Simulation summary

With PBEsol, we obtain for substitutional Ti on the Zr site (next to 4 Mg and 8 Zr) in MgZr4Zn (P4/mmm) (1 in 16) a near-Fermi-level density of states (DOS, window half-width ≈ 0.4 eV) of 0.982 states/eV per atom.
Calculations on substitutional Cd on the Mn site in MnAl6 (Cmcm) (1 in 6) with TPSS (remark: doubtful: it includes the strain energy of another functional's geometry) yield an energy of substitution of 3.2 eV.
With HSEsol, we obtain for the (11-20) facet of MgCN2 (P63/mmc) (4.9 Å film) a calculated energy band gap of 3.9 eV.
With SG4, we obtain for TiIr3 (P63/mmc) (remark: doubtful: it includes the strain energy of another functional's geometry) a ΔH_f of -0.7 eV/atom.
Calculations on the (11-20) facet of HfTiPd4Al2 (P-6m2) (10.6 Å film) with rev-vdW-DF2 yield a near-Fermi-level density of states (DOS, window half-width ≈ 0.2 eV) of 0.760 states/eV per atom.
Calculations on substitutional Sb on the Ru site in Ru2Al3 (I4/mmm) (1 in 10) with r²SCAN-L (remark: doubtful: the average over energy may be far from the value at the Fermi level itself, and can even change the other way) yield a near-Fermi-level density of states (DOS, window half-width ≈ 0.4 eV) of 0.294 states/eV per atom.
Calculations on Al5Sb3Te3 (Pmm2) with M06-HF yield a calculated max. energy gap near E_F of 6.274 eV and a calculated occupied-unoccupied gap of 6.274 eV.
Calculations on the (110) facet of MgRuIrGe (F-43m) (4.3 Å film) with PBEsol yield a near-Fermi-level density of states (DOS, window half-width ≈ 0.2 eV) of 1.397 states/eV per atom.
With BEEF-vdW, we obtain for the (111) facet of Mg6Si2N (Fm-3m) (14.6 Å film) a γ_surf of 0.8 J m-2.
With MEAM (force field), we obtain for the (110) facet of Mn3Fe4 (C2/m) (3.8 Å film) a γ_surf of 2.0 J m-2.
Calculations on Re substituting for Ga in hexagonal YGaO3 (P63cm) (1 in 6) with SCAN+rVV10 (remark: doubtful: it includes the strain energy of another functional's geometry) yield an energy of substitution of 4.6 eV.
Calculations on a neutral Te vacancy (site 2 of 2) in Cd3S2Te (Cm) (36-atom cell, from the pure elements) with vdW-DF-cx (remark: doubtful: it includes the strain energy of another functional's geometry) yield an energy of formation of 2.2 eV.
With r²SCAN, we obtain for substitutional Ta on the Zr site in MgZrAu6 (C2/m) (1 in 4) a unit-cell parameter a of 9.100 Å, a b lattice parameter of 4.205 Å, a unit-cell edge length c of 8.309 Å, an avg. dopant–NN distance (12 neighbors) of 2.891 Å and a volume change per atom of -0.755 %.
Calculations on a substitutional Nb dopant in Ni (1 in 27) with PBEsol+SOC yield a near-Fermi-level density of states (DOS, window half-width ≈ 0.4 eV) of 1.483 states/eV per atom, a largest atomic spin magnetic moment of 0.593 Bohr magnetons and a maximum absolute local orbital moment of 0.046 Bohr magnetons.
Calculations on neutral S on the Zr site (site 2 of 2) in ZrS2 (C2/m) (36-atom cell, S-rich) with PBEsol (remark: doubtful: it relaxed to a cell whose proportions differ from the given one's by over 8%) yield an energy of formation of 1.7 eV.
With MS2, we obtain for the (100) surface of AcHO2 (P21) (17.0 Å film) (remark: doubtful: it includes the strain energy of another functional's geometry) a γ_surf of 0.5 J m-2.